First-principles data

When neutral Sc on the Al site (Sc(Al)) in Y3Sc2Al3O12 [Ia-3d] (80 atoms per supercell, pure elements as reference) is calculated with HSE06, the defect formation enthalpy ΔHf is -0.46 eV.

We ran vdW-DF-C09 on neutral H in an interstitial position (H(i)) in Hf2Ir5Pt [Pbam] (32 atoms per supercell, pure elements as reference) (remark: doubtful: it includes the strain energy of another functional's geometry) and found that its defect formation enthalpy ΔHf is -0.08 eV.

When a neutral Al vacancy (site 1 of 3) in Ga4Al3N5P2 [Cm] (28-atom cell, from the pure elements) is calculated with SOGGA (remark: doubtful: it includes the strain energy of another functional's geometry), the defect formation enthalpy ΔHf is 3.45 eV.

When a neutral Ga vacancy (V(Ga)) in Zr3Ru4Ga [P4/mmm] (32 atoms per supercell, pure elements as reference) is calculated with PBEsol, the defect formation enthalpy ΔHf is 3.45 eV.

We ran SevenNet-0 (machine-learned potential) on a neutral Se vacancy (V(Se)) (site 2 of 5) in ordered Hg0.4Zn0.6Se [Cm] (30 atoms per supercell, pure elements as reference) and found that its defect formation enthalpy ΔHf is 1.21 eV.

We ran N12 on a neutral Ni vacancy (V(Ni)) (site 3 of 3) in IrCo6Ni5 [Cmmm] (36 atoms per supercell, pure elements as reference) (remark: doubtful: it includes the strain energy of another functional's geometry) and found that its defect formation enthalpy ΔHf is 2.13 eV.

We ran MACE-MPA-0 (machine-learned potential) on a neutral Rh vacancy (V(Rh)) (site 1 of 5) in Rh14CuAl [P4/mmm] (32 atoms per supercell, pure elements as reference) and found that its defect formation enthalpy ΔHf is 1.72 eV.

We ran HSE06 on a neutral Y vacancy in MgY2In9 [P4/mmm] (24-atom cell, from the pure elements) (remark: doubtful: it includes the strain energy of another functional's geometry) and found that its defect formation enthalpy ΔHf is 2.29 eV.

When a neutral Te vacancy (V(Te)) in Zr6IrTe2 [P31m] (27 atoms per supercell, pure elements as reference) is calculated with HSE06 (remark: doubtful: it includes the strain energy of another functional's geometry), the defect formation enthalpy ΔHf is 4.72 eV.

When a neutral Mg vacancy in Mg2In3MnS8 [R-3m] (28-atom cell, from the pure elements) is calculated with HSE06 (remark: doubtful: it includes the strain energy of another functional's geometry), the defect formation enthalpy ΔHf is 4.74 eV.

When a neutral F vacancy (V(F)) (site 5 of 6) in a sheet of CaSb2F12 (30 atoms per supercell, pure elements as reference) is calculated with PBEsol, the defect formation enthalpy ΔHf is 3.55 eV.

We ran r²SCAN+rVV10 on a neutral Ga vacancy (V(Ga)) (site 1 of 4) in Ga4AlAsSb4 [Imm2] (30 atoms per supercell, pure elements as reference) (remark: doubtful: it includes the strain energy of another functional's geometry) and found that its defect formation enthalpy ΔHf is 2.98 eV.

When a neutral Te vacancy (V(Te)) in LaYSbTe [R3m] (28 atoms per supercell, pure elements as reference) is calculated with PET-OMAD-S (machine-learned potential), the defect formation enthalpy ΔHf is 3.39 eV.

We ran r2SCAN on a neutral Li interstitial in InAl3Sb4 [I-42m] (32-atom cell, from the pure elements) and found that its defect formation enthalpy ΔHf is 0.36 eV.

When a neutral O vacancy (next to 1 Cd, 1 Mg and 2 Zn) in MgCdZn4O6 [P3] (36-atom cell, from the pure elements) is calculated with r²SCAN+D4, the defect formation enthalpy ΔHf is 4.12 eV.

We ran PBEsol on a neutral As vacancy (V(As)) in SrAsH [P21/m] (48 atoms per supercell, pure elements as reference) (remark: doubtful) and found that its defect formation enthalpy ΔHf is 1.64 eV.

We ran BEEF-vdW on neutral Pd on the Fe site (Pd(Fe)) (next to 10 Ni and 2 Pt) in Fe3PtPdNi7 [Pmm2] (48 atoms per supercell, pure elements as reference) (remark: doubtful: it includes the strain energy of another functional's geometry) and found that its defect formation enthalpy ΔHf is 0.61 eV.

When a neutral Pd-on-Zr antisite in ZrPdSi [Pnma] (24-atom cell, from the pure elements) is calculated with PBEsol, the defect formation enthalpy ΔHf is 2.19 eV.

When neutral O in an interstitial position (O(i)) in TlGeSbBr6 [P312] (27 atoms per supercell, pure elements as reference) is calculated with PBEsol, the defect formation enthalpy ΔHf is 2.40 eV.

When a neutral Sb vacancy (V(Sb)) (site 4 of 4) in ordered Ga0.25Al0.75Sb [Cc] (32 atoms per supercell, pure elements as reference) is calculated with OFR2 (remark: doubtful: it includes the strain energy of another functional's geometry), the defect formation enthalpy ΔHf is 3.57 eV.

When neutral Ti on the Hf site (Ti(Hf)) in Hf2TiV2Se10 [P-3m1] (45 atoms per supercell, pure elements as reference) is calculated with rVV10, the defect formation enthalpy ΔHf is 0.46 eV.

We ran rVV10 on neutral Ga on the S site (Ga(S)) (site 2 of 4) in Ga5Al3Se4S4 [P3m1] (48 atoms per supercell, pure elements as reference) and found that its defect formation enthalpy ΔHf is 3.08 eV.

We ran LDA on a neutral Sb vacancy (V(Sb)) (site 2 of 5) in Ga6PSb5 [P3m1] (36 atoms per supercell, pure elements as reference) (remark: doubtful: it includes the strain energy of another functional's geometry) and found that its defect formation enthalpy ΔHf is 3.11 eV.

We ran PET-OMat-S (machine-learned potential) on neutral Nb on the Ni site (Nb(Ni)) in NbNi2Si2 [I4/mmm] (25 atoms per supercell, pure elements as reference) and found that its defect formation enthalpy ΔHf is 2.61 eV.